Computed values

With harmonic transition-state theory on rev-vdW-DF2, we obtain for the reaction CH3CH(CH3)OH* → CH3CH(CH3)O* + H* on Ru(0001) precovered with 1.3 hfac per nm² (1.59 nm² cell, hfac: hexafluoroacetylacetonate) (remark: this method missed its lab check on clean surfaces' barriers; the barrier may be too high, as the path starts above the reactants' lowest state; may be too fast, as any rise to the separated fragments isn't counted) a log10 of the forward rate constant in s⁻¹ (200 °C) of 4.5, a log10 of the forward rate constant in s⁻¹ (300 °C) of 6.1 and a log10 of the forward rate constant in s⁻¹ (400 °C) of 7.2. Calculations on the reaction Rh(Me-amd)(CO)2* → Rh(CO)2* + Me-amd* on Rh(111) precovered with 1.9 Me-amd per nm² (1.57 nm² cell, Me-amd: N,N'-dimethylacetamidinate) with harmonic transition-state theory on RPBE//rev-vdW-DF2 (remark: the saddle has no imaginary mode on a rigid slab; the saddle is mainly another motion than the bond's breaking; may be too fast, as any rise to the separated fragments isn't counted) yield a log10 of the forward rate constant in s⁻¹ (200 °C) of 12.4, a log10 of the forward rate constant in s⁻¹ (300 °C) of 12.5, a log10 of the forward rate constant in s⁻¹ (400 °C) of 12.5 and a log10 of the reaction probability per collision from the gas (300 °C, if the layer doesn't block it) of -7.9. With harmonic transition-state theory on r²SCAN+rVV10//rev-vdW-DF2, we obtain for MoBr4* + SiH3* → MoBr3* + SiH3Br* on Mo/Si-terminated t-MoSi2(110) (remark: the same calculation in rev-vdW-DF2 missed its lab check on barriers) a log10 of the forward rate constant in s⁻¹ (200 °C, per site at unit coverages) of 6.3, a log10 of the forward rate constant in s⁻¹ (300 °C, per site at unit coverages) of 7.6, a log10 of the forward rate constant in s⁻¹ (400 °C, per site at unit coverages) of 8.6 and a log10 of the backward rate constant in s⁻¹ (300 °C, per site at unit coverages) of 13.1. Calculations on the surface step acac* → CH3C(O)CHC(CH2)O* + H* on the Al-terminated Ni2Al3(10-11) surface (acac: acetylacetonate) with harmonic transition-state theory on RPBE//rev-vdW-DF2 yield a log10 of the forward rate constant in s⁻¹ (200 °C) of 4.3, a log10 of the forward rate constant in s⁻¹ (300 °C) of 5.7, a log10 of the forward rate constant in s⁻¹ (400 °C) of 6.7 and a log10 of the backward rate constant in s⁻¹ (300 °C, per site at unit coverages) of 0.8. Calculations on the reaction TiBr4* → TiBr3* + Br* on Al-terminated γ-TiAl(110) precovered with 6.6 C2H5 per nm² (A = 1.37 nm²) with harmonic transition-state theory on optB88-vdW//rev-vdW-DF2 (remark: the same calculation in rev-vdW-DF2 missed its lab check on clean surfaces' barriers; the surface itself rearranges; the program warned about an electronic state; the barrier may be too high, as the path starts above the reactants' lowest state; the layer rearranges into a higher form than its reference, and a lower one may exist; may include a further rebuilding of the surface; may be too fast, as any rise to the separated fragments isn't counted) yield a log10 of the forward rate constant in s⁻¹ (200 °C) of -9.9, a log10 of the forward rate constant in s⁻¹ (300 °C) of -6.0 and a log10 of the forward rate constant in s⁻¹ (400 °C) of -3.3. With harmonic transition-state theory on optB88-vdW//rev-vdW-DF2, we obtain for the conversion of one adsorbed N2H4 to 2 adsorbed NH2 species on the molybdenum (110) surface precovered by CO at an areal density of 12.5 per nm² (A = 1.12 nm²) (remark: the same calculation in rev-vdW-DF2 missed its lab check on clean surfaces' barriers) a log10 of the forward rate constant in s⁻¹ (200 °C) of 2.1, a log10 of the forward rate constant in s⁻¹ (300 °C) of 4.1, a log10 of the forward rate constant in s⁻¹ (400 °C) of 5.5 and a log10 of the backward rate constant in s⁻¹ (300 °C, per site at unit coverages) of -8.0. With harmonic transition-state theory on optB88-vdW//rev-vdW-DF2, we obtain for the reaction HCO* → CO* + H* on Al-terminated D023-ZrAl3(110) (remark: the same calculation in rev-vdW-DF2 missed its lab check on barriers; the barrier may be too low, as DFT didn't follow the whole path) a log10 of the forward rate constant in s⁻¹ (200 °C) of 2.6, a log10 of the forward rate constant in s⁻¹ (300 °C) of 4.5, a log10 of the forward rate constant in s⁻¹ (400 °C) of 5.9 and a log10 of the backward rate constant in s⁻¹ (300 °C, per site at unit coverages) of 4.9. With harmonic transition-state theory on RPBE//rev-vdW-DF2, we obtain for the reaction Hf(N(CH3)2)3(Cp)* + H* → Hf(N(CH3)2)3* + CpH* on Si-terminated HfSi(210) (axes b < c < a) (remark: the path may rise further; only an estimate, as no saddle converged) a log10 of the forward rate constant in s⁻¹ (200 °C, per site at unit coverages) of 5.8, a log10 of the forward rate constant in s⁻¹ (300 °C, per site at unit coverages) of 6.9, a log10 of the forward rate constant in s⁻¹ (400 °C, per site at unit coverages) of 7.7 and a log10 of the backward rate constant in s⁻¹ (300 °C, per site at unit coverages) of 3.3. Calculations on SiH3Cl(ads) → SiH2Cl(ads) + H(ads) on TaSi2(10-12) (Si termination, I precoverage 6.5 nm⁻²) (A = 1.53 nm²) with harmonic transition-state theory on r²SCAN+rVV10//rev-vdW-DF2 (remark: the same calculation in rev-vdW-DF2 missed its lab check on clean surfaces' barriers; the surface itself rearranges; an adsorbed state may be short-lived; the barrier may be far too high, as the path may not begin at the reactant's lowest pose; the layer rearranges into a higher form than its reference, and a lower one may exist; the search may have missed a lower arrangement of the layer; getting through the layer probably has a higher barrier) yield a log10 of the forward rate constant in s⁻¹ (200 °C) of 0.5, a log10 of the forward rate constant in s⁻¹ (300 °C) of 2.3, a log10 of the forward rate constant in s⁻¹ (400 °C) of 3.6 and a log10 of the backward rate constant in s⁻¹ (300 °C, per site at unit coverages) of 13.1. With harmonic transition-state theory on RPBE//rev-vdW-DF2, we obtain for the reaction AlH(CH3)2* → AlH(CH3)* + CH3* on Al-terminated Al3Ta(110) whose surface already holds 8.6 CH3O per nm² (A = 1.4 nm²) (remark: the surface itself rearranges; the layer rearranges into a higher form than its reference, and a lower one may exist; an adsorbed state may be short-lived; the layer has a lower arrangement that the search missed; only an estimate, as no saddle converged; the reactant is unbound in this method, so this means little) a log10 of the forward rate constant in s⁻¹ (200 °C) of -7.6, a log10 of the forward rate constant in s⁻¹ (300 °C) of -4.3 and a log10 of the forward rate constant in s⁻¹ (400 °C) of -1.9. Calculations on the reaction SiHN(C(CH3)(NCH3))(CH3)* → Me-amd* + SiH* on Co/Si-terminated CoSi2(110) (Me-amd: N,N'-dimethylacetamidinate) with harmonic transition-state theory on r²SCAN+rVV10//rev-vdW-DF2 (remark: the same calculation in rev-vdW-DF2 missed its lab check on barriers; the barrier may be too low, as DFT didn't follow the whole path; an earlier saddle may be higher) yield a log10 of the forward rate constant in s⁻¹ (200 °C) of 10.1, a log10 of the forward rate constant in s⁻¹ (300 °C) of 10.7, a log10 of the forward rate constant in s⁻¹ (400 °C) of 11.1 and a log10 of the backward rate constant in s⁻¹ (300 °C, per site at unit coverages) of 2.7. With harmonic transition-state theory on RPBE//rev-vdW-DF2, we obtain for the reaction Ru(chd)(CO)3* → Ru(cyclo[CH2CHCHCHCHCH])(CO)3* + H* on Al-terminated RuAl(100) precovered with 4.3 C2H5 per nm² (1.61 nm² cell, chd: 1,3-cyclohexadiene) (remark: the barrier may be too high, as the path starts above the reactants' lowest state; no saddle was found on the path; may be too fast, as any rise to the separated fragments isn't counted; the reactant is unbound in this method, so this means little) a log10 of the forward rate constant in s⁻¹ (200 °C) of -26.9, a log10 of the forward rate constant in s⁻¹ (300 °C) of -20.0 and a log10 of the forward rate constant in s⁻¹ (400 °C) of -15.2. Calculations on the reaction Sc(N(CH3)2)3* → Sc(N(CH3)2)2* + N(CH3)2* on Al/Sc-terminated Al3Sc(111) precovered with 15.3 Al per nm² (2.03 nm² cell) with harmonic transition-state theory on optB88-vdW//rev-vdW-DF2 (remark: the same calculation in rev-vdW-DF2 missed its lab check on clean surfaces' barriers; the surface itself rearranges; an adsorbed state may be short-lived; only an estimate, as no saddle converged; may be too fast, as any rise to the separated fragments isn't counted) yield a log10 of the forward rate constant in s⁻¹ (200 °C) of 2.9, a log10 of the forward rate constant in s⁻¹ (300 °C) of 4.6 and a log10 of the forward rate constant in s⁻¹ (400 °C) of 5.8. With harmonic transition-state theory on rev-vdW-DF2, we obtain for the reaction Ir(EtCp)(chd)* → Ir(cyclo[C(CHCH3)CHCHCHCH])(chd)* + H* on Ir(211) precovered with 1.6 (EtCp) per nm² (1.82 nm² cell, chd: 1,3-cyclohexadiene) (remark: this method missed its lab check on clean surfaces' barriers; an adsorbate's ring lies on the surface, and has nearly left its metal; may be too fast, as any rise to the separated fragments isn't counted) a log10 of the forward rate constant in s⁻¹ (200 °C) of 4.6, a log10 of the forward rate constant in s⁻¹ (300 °C) of 6.0 and a log10 of the forward rate constant in s⁻¹ (400 °C) of 7.0. With harmonic transition-state theory on optB88-vdW//rev-vdW-DF2, we obtain for the reaction C2* → 2 C* on Al/Cu-terminated η2-CuAl(001) (axes b < c < a) (remark: the same calculation in rev-vdW-DF2 missed its lab check on barriers; the surface itself rearranges) a log10 of the forward rate constant in s⁻¹ (200 °C) of -13.9, a log10 of the forward rate constant in s⁻¹ (300 °C) of -9.2, a log10 of the forward rate constant in s⁻¹ (400 °C) of -6.0 and a log10 of the backward rate constant in s⁻¹ (300 °C, per site at unit coverages) of -3.5. With harmonic transition-state theory on r²SCAN+rVV10//rev-vdW-DF2, we obtain for the surface reaction SiHCl3(ad) → SiHCl2(ad) + Cl(ad) on the Si termination of tetragonal WSi2(112) in the presence of preadsorbed Si (14.5 atoms per nm²) (A = 1.24 nm²) (remark: the same calculation in rev-vdW-DF2 missed its lab check on clean surfaces' barriers; an adsorbed state may be short-lived; the search may have missed a lower arrangement of the layer; the saddle is mainly another motion than the bond's breaking) a log10 of the forward rate constant in s⁻¹ (200 °C) of 7.5, a log10 of the forward rate constant in s⁻¹ (300 °C) of 8.3 and a log10 of the forward rate constant in s⁻¹ (400 °C) of 8.9. Calculations on bond scission in adsorbed CH3CH(CH3)NCHCH yielding CH3CH(CH2)NCHCH* + H* on the Ni/Si termination of NiSi(010) (Miller indices for b < a < c) with harmonic transition-state theory on r²SCAN+rVV10//rev-vdW-DF2 (remark: the same calculation in rev-vdW-DF2 missed its lab check on barriers) yield a log10 of the forward rate constant in s⁻¹ (200 °C) of 2.9, a log10 of the forward rate constant in s⁻¹ (300 °C) of 4.5, a log10 of the forward rate constant in s⁻¹ (400 °C) of 5.6 and a log10 of the backward rate constant in s⁻¹ (300 °C, per site at unit coverages) of -1.5. With harmonic transition-state theory on RPBE//rev-vdW-DF2, we obtain for the reaction AlCpCl2* → AlCpCl* + Cl* on Al/Cu-terminated θ-CuAl2(101) a log10 of the forward rate constant in s⁻¹ (200 °C) of 12.8, a log10 of the forward rate constant in s⁻¹ (300 °C) of 12.9, a log10 of the forward rate constant in s⁻¹ (400 °C) of 12.9, a log10 of the backward rate constant in s⁻¹ (300 °C, per site at unit coverages) of 11.0 and a log10 of the reaction probability per collision from the gas (300 °C) of -0.9. With harmonic transition-state theory on rev-vdW-DF2, we obtain for decomposition of adsorbed CCCHCHCC to adsorbed CHCHCC and adsorbed C2 on Si/Ti-terminated Ti5Si3(0001) (remark: this method missed its lab check on barriers; the program warned about an electronic state) a log10 of the forward rate constant in s⁻¹ (200 °C) of 1.8, a log10 of the forward rate constant in s⁻¹ (300 °C) of 3.8 and a log10 of the forward rate constant in s⁻¹ (400 °C) of 5.2. Calculations on Br transfer from adsorbed SiBrN(CH3)2 to the Si/Ti-terminated C54-TiSi2(131) surface (unit cell with a < b < c) to give SiN(CH3)2* and Br* with harmonic transition-state theory on RPBE//rev-vdW-DF2 (remark: a pose with a barely broken bond is lower; an earlier saddle may be higher) yield a log10 of the forward rate constant in s⁻¹ (200 °C) of 13.0, a log10 of the forward rate constant in s⁻¹ (300 °C) of 13.1 and a log10 of the forward rate constant in s⁻¹ (400 °C) of 13.1. Calculations on the reaction CH3CCH* → CH3CC* + H* on Al/Ni-terminated NiAl(110) precovered with 5.3 Al(CH3) per nm² (0.94 nm² cell) with harmonic transition-state theory on rev-vdW-DF2 (remark: this method missed its lab check on clean surfaces' barriers; the layer rearranges into a higher form than its reference, and a lower one may exist) yield a log10 of the forward rate constant in s⁻¹ (200 °C) of -2.4, a log10 of the forward rate constant in s⁻¹ (300 °C) of 0.6, a log10 of the forward rate constant in s⁻¹ (400 °C) of 2.7 and a log10 of the backward rate constant in s⁻¹ (300 °C, per site at unit coverages) of 2.3. With harmonic transition-state theory on r²SCAN+rVV10//rev-vdW-DF2, we obtain for the surface step Si3H8* → SiH3SiHSiH3* + H* on the Ni termination of δ-Ni2Si(100) (cell axes b < a < c) covered beforehand with 2.9 PF3 per nm² (A = 1.05 nm²) (remark: the same calculation in rev-vdW-DF2 missed its lab check on clean surfaces' barriers; the layer rearranges into a higher form than its reference, and a lower one may exist; an adsorbate has partly split; it may split as it lands) a log10 of the forward rate constant in s⁻¹ (200 °C) of 12.7, a log10 of the forward rate constant in s⁻¹ (300 °C) of 12.8 and a log10 of the forward rate constant in s⁻¹ (400 °C) of 12.9. Calculations on the fragmentation of surface-bound SiBr3N(CH3)2 into N(CH3)2 and SiBr3 adsorbates on ZrSi2(021) (Si as the terminating layer, unit cell edges c < a < b) with harmonic transition-state theory on RPBE//rev-vdW-DF2 (remark: only an estimate, as no saddle converged; the reactant is unbound in this method, so this means little) yield a log10 of the forward rate constant in s⁻¹ (200 °C) of -3.5, a log10 of the forward rate constant in s⁻¹ (300 °C) of -0.7 and a log10 of the forward rate constant in s⁻¹ (400 °C) of 1.3. Calculations on SiH3Cl* → SiH3* + Cl* on the Si-terminated NiSi2(111) surface with 7.8 CO/nm² preadsorbed (A = 1.15 nm²) with harmonic transition-state theory on optB88-vdW//rev-vdW-DF2 (remark: the same calculation in rev-vdW-DF2 missed its lab check on clean surfaces' barriers; the surface itself rearranges; the layer rearranges into a lower form than its reference; an adsorbed state may be short-lived; the layer has a lower arrangement that the search missed; counts from the reactant's rearranged layer; the top may be too high, as its layer is in a higher form than the reactant's; the layer is metastable) yield a log10 of the forward rate constant in s⁻¹ (200 °C) of -1.9, a log10 of the forward rate constant in s⁻¹ (300 °C) of 0.5 and a log10 of the forward rate constant in s⁻¹ (400 °C) of 2.1. Calculations on the transfer of one hydrogen atom from adsorbed Mo(NH2)I4 to the Mo/N-terminated β-Mo2N(001) surface to leave adsorbed Mo(NH)I4 with harmonic transition-state theory on r²SCAN+rVV10//rev-vdW-DF2 (remark: the same calculation in rev-vdW-DF2 missed its lab check on barriers; close to its periodic image, so may depend on the cell's size) yield a log10 of the forward rate constant in s⁻¹ (200 °C) of 0.5, a log10 of the forward rate constant in s⁻¹ (300 °C) of 2.8 and a log10 of the forward rate constant in s⁻¹ (400 °C) of 4.4. With harmonic transition-state theory on optB88-vdW//rev-vdW-DF2, we obtain for the reaction CCHCHCHO* → CCHCHCO* + H* on Pt(111) (remark: the same calculation in rev-vdW-DF2 missed its lab check on barriers) a log10 of the forward rate constant in s⁻¹ (200 °C) of 9.0, a log10 of the forward rate constant in s⁻¹ (300 °C) of 9.8, a log10 of the forward rate constant in s⁻¹ (400 °C) of 10.3 and a log10 of the backward rate constant in s⁻¹ (300 °C, per site at unit coverages) of 3.5. With harmonic transition-state theory on optB88-vdW//rev-vdW-DF2, we obtain for the reaction SiHOC(CH3)(CHC(CH3)(O))* → acac* + SiH* on Sc/Si-terminated ScSi(010) (axes c < a < b) (acac: acetylacetonate) (remark: the same calculation in rev-vdW-DF2 missed its lab check on barriers) a log10 of the forward rate constant in s⁻¹ (200 °C) of 9.3, a log10 of the forward rate constant in s⁻¹ (300 °C) of 10.0, a log10 of the forward rate constant in s⁻¹ (400 °C) of 10.5 and a log10 of the backward rate constant in s⁻¹ (300 °C, per site at unit coverages) of 3.2. Calculations on the reaction Co(tmeda)Cl2* → CoCl2* + tmeda* on Co/Si-terminated CoSi(100) precovered with 5.1 CH3 per nm² (1.56 nm² cell, tmeda: tetramethylethylenediamine) with harmonic transition-state theory on RPBE//rev-vdW-DF2 (remark: no saddle was found on the path; may be too fast, as any rise to the separated fragments isn't counted; the reactant is unbound in this method, so this means little) yield a log10 of the forward rate constant in s⁻¹ (200 °C) of 13.0, a log10 of the forward rate constant in s⁻¹ (300 °C) of 13.1 and a log10 of the forward rate constant in s⁻¹ (400 °C) of 13.1. Calculations on the reaction TaH(NH2)Cp2* → TaHCp2(NH)* + H* on N-terminated ε-TaN(10-11) with harmonic transition-state theory on RPBE//rev-vdW-DF2 (remark: an adsorbate's ring lies on the surface, and has nearly left its metal) yield a log10 of the forward rate constant in s⁻¹ (200 °C) of 11.8, a log10 of the forward rate constant in s⁻¹ (300 °C) of 12.0 and a log10 of the forward rate constant in s⁻¹ (400 °C) of 12.2. Calculations on the reaction Pt(MeCp)(CH3)2* → Pt(CH3)2* + (MeCp)* on Si-terminated PtSi(011) (axes b < a < c) with harmonic transition-state theory on r²SCAN+rVV10//rev-vdW-DF2 (remark: the same calculation in rev-vdW-DF2 missed its lab check on barriers) yield a log10 of the forward rate constant in s⁻¹ (200 °C) of 9.6, a log10 of the forward rate constant in s⁻¹ (300 °C) of 10.2 and a log10 of the forward rate constant in s⁻¹ (400 °C) of 10.6. With harmonic transition-state theory on rev-vdW-DF2, we obtain for the reaction NiCp2* + H* → Ni(Cp)* + CpH* on Ni(111) (remark: this method missed its lab check on barriers; the path may rise further; only an estimate, as no saddle converged) a log10 of the forward rate constant in s⁻¹ (200 °C, per site at unit coverages) of 5.4, a log10 of the forward rate constant in s⁻¹ (300 °C, per site at unit coverages) of 6.5, a log10 of the forward rate constant in s⁻¹ (400 °C, per site at unit coverages) of 7.3 and a log10 of the backward rate constant in s⁻¹ (300 °C, per site at unit coverages) of -2.1.